SiC (F-43m), Zr on Si's site at the coherent twin boundary on (111), a rotation twin, charge 0
functional: HSE06 on r2SCAN geometries
remark: not checked against measurements
E_seg at the site nearest the fault plane, negative for binding: 0.017 eV
ΔE_seg (most favorable site near the fault, negative = segregation favored): -0.210 eV

AlN (P63mc), Sn on N's site at the prismatic stacking fault on (11-20), R = 1/2[1-101], q = -1
functional: HSE06 on r2SCAN geometries
remark: not checked against measurements
E_seg at the site nearest the fault plane, negative for binding: -1.911 eV

Ag (Fm-3m), V on Ag's site at the intrinsic stacking fault on (111)
functional: PBEsol on r2SCAN geometries
remark: not checked against measurements
E_seg at the site nearest the fault plane, negative for binding: 0.032 eV
ΔE_seg (most favorable site near the fault, negative = segregation favored): 0.002 eV

GaN (P63mc), Te on N's site at the prismatic stacking fault on (11-20), with a shift of 1/2[1-101], charge +1
functional: HSE06 on r2SCAN geometries
remark: not checked against measurements
E_seg at the site nearest the fault plane, negative for binding: -0.871 eV

AsGa (F-43m), Zn on Ga's site at the antiphase boundary on (110), after shear displacement parallel to the boundary plane, starting from the ideal structure, defect charge q = -1
functional: PBEsol on rescaled r2SCAN geometries (VASP)
remark: not checked against measurements
E_seg at the site nearest the fault plane, negative for binding: 0.187 eV
ΔE_seg (most favorable site near the fault, negative = segregation favored): -0.051 eV

Ru (Fm-3m), Mg on Ru's site at the coherent twin boundary on (111)
functional: PBEsol on r2SCAN geometries
remark: not checked against measurements; the reference site may not be converged
E_seg at the site nearest the fault plane, negative for binding: 0.164 eV
ΔE_seg (most favorable site near the fault, negative = segregation favored): -0.117 eV

Nb (Im-3m), Zn on Nb's site at the coherent twin boundary on (112), with an in-plane translation away from the ideal structure
functional: r2SCAN
remark: not checked against measurements; the reference site may not be converged
E_seg at the site nearest the fault plane, negative for binding: -0.106 eV

OZn (P63mc), interstitial H at the prismatic stacking fault on (11-20), R = 1/2[1-101], q = +1
functional: HSE06 on r2SCAN geometries
remark: not checked against measurements
segregation energy at the lowest-energy site in the fault (negative = bound): -0.679 eV

BP (F-43m), Se on P's site at the coherent twin boundary on (111), rotation-type twin, total supercell charge +1
functional: HSE06 on r2SCAN geometries (VASP)
remark: not checked against measurements; uncertain by about 0.005 eV from the potential step across the fault
dopant segregation energy at the site closest to the fault plane, taken from the side of the polar fault with the lower dopant energy, negative values meaning segregation is favored: 0.012 eV
dopant segregation energy at the most favorable site near the fault, taken from the side of the polar fault with the lower dopant energy, negative values meaning segregation is favored: -0.004 eV

InN (P63mc), Mg on In's site at the I2 stacking fault on (0001), charge state -1
functional: r2SCAN
remark: not checked against measurements
dopant segregation energy at the site closest to the fault plane, taken from the side of the polar fault with the lower dopant energy, negative values meaning segregation is favored: 0.112 eV
dopant segregation energy at the most favorable site near the fault, taken from the side of the polar fault with the lower dopant energy, negative values meaning segregation is favored: 0.020 eV

Au (Fm-3m), Mg on Au's site at the intrinsic stacking fault on (111)
functional: RPBE on rescaled r2SCAN geometries (VASP)
remark: not checked against measurements
E_seg at the site nearest the fault plane, negative for binding: -0.012 eV

BN (F-43m), Sn on B's site at the coherent twin boundary on (111), a rotation twin, charge +1
functional: HSE06 on r2SCAN geometries
remark: not checked against measurements
dopant segregation energy at the site closest to the fault plane, taken from the side of the polar fault with the lower dopant energy, negative values meaning segregation is favored: -0.183 eV
dopant segregation energy at the most favorable site near the fault, taken from the side of the polar fault with the lower dopant energy, negative values meaning segregation is favored: -0.282 eV

GaSb (F-43m), Y on Ga's site at the antiphase boundary on (110), charge state 0
functional: PBEsol on rescaled r2SCAN geometries (VASP)
remark: not checked against measurements
E_seg at the site nearest the fault plane, negative for binding: 0.546 eV
ΔE_seg (most favorable site near the fault, negative = segregation favored): -0.060 eV

Ta replacing one Ni atom in the topmost atomic layer of the Ni-terminated (100) surface of δ-Ni2Si, lattice constants ordered b < a < c
functional: BEEF-vdW on rescaled rev-vdW-DF2 geometries
remark: the same calculation in rev-vdW-DF2 missed its lab check on pure metals; run without spin, though it may be magnetic; reference state: run without spin, though it may be magnetic
segregation energy relative to the equivalent site 4.4 Å below the surface (negative if this site is favored): 0.62 eV

GaP (F-43m), Tl on Ga's site at the intrinsic stacking fault on (111), charge state 0
functional: PBEsol on rescaled r2SCAN geometries (VASP)
remark: not checked against measurements
E_seg at the site nearest the fault plane, negative for binding: -0.032 eV

AlNi (Pm-3m), Nb on Al's site at the antiphase boundary on (112), fault vector 1/2[11-1]
functional: r2SCAN
remark: not checked against measurements
E_seg at the site nearest the fault plane, negative for binding: -0.454 eV

AsIn (F-43m), C on In's site at the antiphase boundary on (110), after shear displacement parallel to the boundary plane, starting from the ideal structure, defect charge q = +1
functional: PBEsol on r2SCAN geometries
remark: not checked against measurements; the reference site may not be converged
E_seg at the site nearest the fault plane, negative for binding: -0.675 eV

Mo (Im-3m), Li on Mo's site at the coherent twin boundary on (112)
functional: r2SCAN
remark: not checked against measurements; the reference site may not be converged
E_seg at the site nearest the fault plane, negative for binding: 0.114 eV
ΔE_seg (most favorable site near the fault, negative = segregation favored): -0.129 eV

Ge (P63/mmc), Tl on Ge's site at the I3 (T2) stacking fault on (0001), charge state -1
functional: PBEsol on rescaled r2SCAN geometries (VASP)
remark: not checked against measurements
E_seg at the site nearest the fault plane, negative for binding: -0.011 eV

Ag in place of one Co atom 3.0 Å below the Co/Si-terminated CoSi(100) surface
functional: RPBE on rescaled rev-vdW-DF2 geometries
remark: the same calculation in rev-vdW-DF2 missed its lab check on pure metals
segregation energy relative to the equivalent site 4.3 Å below the surface (negative if this site is favored): -0.26 eV

P in place of one Nb atom 3.3 Å below the Si-terminated NbSi2(10-12) surface, P relaxes off the site
functional: rev-vdW-DF2
remark: this method missed its lab check on pure metals; metastable, as a structure with a displaced host atom lies lower; reference state: metastable, as a structure with a displaced host atom lies lower
segregation energy relative to the equivalent site 4.1 Å below the surface (negative if this site is favored): -0.48 eV

AlRh (Pm-3m), Ti on Al's site at the antiphase boundary on (110), displacement vector 1/2[1-11], after lateral displacement from the ideal structure
functional: RPBE on r2SCAN geometries
remark: not checked against measurements
E_seg at the site nearest the fault plane, negative for binding: -0.300 eV

Si (Fd-3m), As on Si's site at the intrinsic stacking fault on (111), charge +1
functional: HSE06 on r2SCAN geometries (VASP)
remark: not checked against measurements; may be wrong, to judge by measurements
E_seg at the site nearest the fault plane, negative for binding: 0.004 eV
ΔE_seg (most favorable site near the fault, negative = segregation favored): -0.003 eV

Cu (Fm-3m), Mn on Cu's site at the top of the slip by 1/6[11-2] on (111)
functional: PBEsol on r2SCAN geometries
remark: not checked against measurements
E_seg at the site nearest the fault plane, negative for binding: -0.011 eV

substitutional S (Si site, 2.6 Å deep) in Si-terminated RhSi(011) (MnP prototype), lattice constants ordered b < a < c
functional: BEEF-vdW on rescaled rev-vdW-DF2 geometries
remark: the same calculation in rev-vdW-DF2 missed its lab check on pure metals; reference state: run without spin, though it may be magnetic
segregation energy relative to the equivalent site 4.2 Å below the surface (negative if this site is favored): 0.40 eV

CdTe (F-43m), interstitial Li at the coherent twin boundary on (111), rotation-type twin, total supercell charge +1
functional: PBEsol on r2SCAN geometries
remark: not checked against measurements
minimum segregation energy over sites in the planar fault, for the side of the polar fault on which the defect has the lower energy, negative if bound to the fault: 0.090 eV
dopant segregation energy at the most favorable site near the fault, taken from the side of the polar fault with the lower dopant energy, negative values meaning segregation is favored: -0.002 eV

Rh (Fm-3m), Pt on Rh's site at the intrinsic stacking fault on (111)
functional: RPBE on r2SCAN geometries
remark: not checked against measurements
E_seg at the site nearest the fault plane, negative for binding: 0.029 eV
ΔE_seg (most favorable site near the fault, negative = segregation favored): 0.005 eV

Ir (Fm-3m), Ti on Ir's site at the intrinsic stacking fault on (111)
functional: PBEsol on r2SCAN geometries
remark: not checked against measurements
E_seg at the site nearest the fault plane, negative for binding: -0.325 eV

TeZn (F-43m), Cd on Zn's site at the intrinsic stacking fault on (111), charge state 0
functional: HSE06 on r2SCAN geometries
remark: not checked against measurements
E_seg at the site nearest the fault plane, negative for binding: -0.018 eV

Br in place of one Sc atom 2.6 Å below the Sc-terminated ScSi(010) surface, axes c < a < b, Br relaxes off the site
functional: BEEF-vdW on rescaled rev-vdW-DF2 geometries
remark: the same calculation in rev-vdW-DF2 missed its lab check on pure metals; run without spin, though it may be magnetic; reference state: run without spin, though it may be magnetic; reference state: metastable, as a structure with a displaced host atom lies lower
segregation energy relative to the equivalent site 4.8 Å below the surface (negative if this site is favored): 0.04 eV

Al (Fm-3m), Y on Al's site at the top of the slip by 1/6[11-2] on (111)
functional: r2SCAN
remark: not checked against measurements
E_seg at the site nearest the fault plane, negative for binding: -0.393 eV
Δγ per 1% of sites (dilute random solution estimate): -22.4 mJ/m²

Pt (Fm-3m), Cr on Pt's site at the intrinsic stacking fault on (111)
functional: PBEsol on r2SCAN geometries
remark: not checked against measurements
E_seg at the site nearest the fault plane, negative for binding: 0.046 eV
ΔE_seg (most favorable site near the fault, negative = segregation favored): -0.022 eV